Computed values

A (110) slab of LiCrRu2 (Fm-3m) (thickness t = 6.2 Å) was studied in GGA-PBE (remark: doubtful), where its mean nearest-neighbour distance equals 2.471 Å, its z_max − z_min of the slab's atomic positions equals 6.181 Å and its min. internuclear distance equals 2.371 Å.
Within PBE+D3, the (010) surface of Li2Ga2Se3S (Cm) (7.9 Å film) is found to have an ionization energy of 5.65 eV.
Within optB86b-vdW, Mo3Ru5 (Pmm2) (under +3% of biaxial strain in the (001) plane ({10-10} on the underlying hexagonal axes)) is found to have a density of electronic states g(E) within roughly 0.4 eV on either side of the Fermi level of 1.054 states/eV per atom.
BaSrIrO4 (I4mm) was studied in MACE-MPA-0 (machine-learned potential), where its average volume per atom equals 15.1 A^3/atom.